Formula  Symmetry  System  Method  Remark  Result
a 3-atom Ni cluster on TiN(111), with a full layer of NH in the places of the next N  -  lowest form found, unreacted with the surface  r²SCAN+rVV10  this method missed its lab check; rests on an intact structure that is metastable against reacting with the surface; an idealized termination  adatom detachment energy (one atom, final state an isolated adatom) 2.21 eV
CH2NH2* ⟶ CH2NH* + H* at the Si-terminated (011) facet of RhSi (MnP structure type, lattice constants b < a < c)  -  -  rev-vdW-DF2  -  N-H bond length in the transition state (breaking bond) 1.44 Å; rigid-slab imaginary frequency at the first-order saddle point, given as a positive number 1025 cm-1; net atomic Bader charges summed over the adsorbate in the transition state -0.95 e; zero-point energy contribution to the forward activation barrier -0.20 eV
gaseous Si(O)HBr  -  name: bromohydridooxosilicon  ωB97M-V//ωB97X-D3(BJ)  -  anion relaxation energy (E_relaxed − E_neutral geometry) -1.15 eV
GaN (wurtzite), La content 33.3% of cation sites  -  (0001) growth plane, 0% biaxial strain, disorder represented by a single quasi-random Ga32La16N48 supercell  r²SCAN+rVV10  this method missed its lab check  ε∞ (E ⊥ c) 6.88; ε∞ (E ∥ c) 6.86
amorphous In-Ga oxide (In:Ga = 1:1)  -  O atom (bonded to 2 In and 2 Ga; 3.16 Å from the defect) at interstitial H (charge -1; as a hydroxyl; nearest metals Ga at 2.5 Å, In at 2.6 Å, Ga at 2.8 Å, In at 3.2 Å and In at 3.3 Å)  r²SCAN  such values missed their lab check; a learned potential made the glass; metals trap two of the electrons, and in HSE06 such forms are almost never as stable as charge +1  ¹⁷O quadrupole coupling constant (C_Q) 3.30 MHz; EFG tensor asymmetry 0.33
(0001)-oriented α-quartz (SiO2) with 9.7 × 10¹⁴ geminal surface hydroxyls per cm²  -  etch step (*O)2SiF2 + HCl(g) + H2O(g) → (*O)SiClF2 + *OH + H2O(g) (HCl breaking the Si-O back bond, with H2O as the proton's relay), periodic slab with a lateral area of 1.44 nm²  r²SCAN+rVV10  this method missed its lab check on barriers; a higher saddle may lie on the way; a lower adsorbed state, with the proton already passed, may exist; the saddle covers only a later part of the step  Ea (from the adsorbed state) 1.60 eV
monoclinic HfO2  P21/c  vacancy of O next to a vacancy of O, in its lowest form at each charge  DD-r²SCAN  the supercell may bias an open shell's anisotropy; not checked against measurements  strain derivative of the defect formation energy, dE_f/dε, for biaxial tension in the (001) plane, q = -1, EF at the VBM -18 meV/%; first derivative of the defect formation energy with respect to tensile strain, [100] uniaxial stress, q = -1, Fermi level pinned at the top of the valence band -63 meV/%
formation of IrH2Cl3 from IrCl3 and H2 by gas-phase oxidative addition  -  -  PW6B95-D3(BJ)//ωB97X-D3(BJ)  the same calculation in ωB97M-V missed its lab check on activation energies; DFT didn't confirm the whole path; strong spin-orbit coupling is left out  H(TS) − ΣH(isolated starting reactants) at 298 K for step 2 of 2 on the singlet path -22.4 kJ mol⁻¹
vacuum-separated ZrO2 (110) slab containing 8 cation layers and constructed from the monoclinic structure (space group P21/c)  -  NH3 coverage of 1 per 39 Å² on each side  one-shot HSE06 on r²SCAN+rVV10 orbitals and geometries  not checked against measurements  surface energy per unit area (mean of both faces, relative to the crystal and free NH3 at 0 K) 0.86 J/m2; energy above the monoclinic bulk (space group P21/c), with NH3 referenced to the free molecule at 0 K 259.1 meV per cation; mean NH3 uptake energy per molecule, relative to the adsorbate-free film (negative if downhill) -1.228 eV
InP:Ge (F-43m, N_Ge = 7.3×10²⁰ cm⁻³, 3.7% of P sites)  -  without spin-orbit coupling, r2SCAN+rVV10 cell size and shape kept as before doping, periodically spaced neutral dopants  TASK on r²SCAN geometries  not checked against measurements  depth of the Fermi level below the VBM (pristine host, same hole density, compensating jellium) 0.204 eV
single adsorbed chromium atom on bare (0001)-oriented theta-TaN terminated by its tantalum plane  -  -  rev-vdW-DF2  the same calculation in r2SCAN+rVV10 missed its lab check on metal adatoms  Ead, free-atom reference (negative for exothermic adsorption) -3.440 eV
gaseous C2HF⁺  -  doublet, cation of: fluoroacetylene  ωB97X-D3(BJ)  -  ZPE 0.555 eV; lowest vibrational frequency in the harmonic approximation 410 cm-1; maximum harmonic wavenumber ν̃_max 3333 cm-1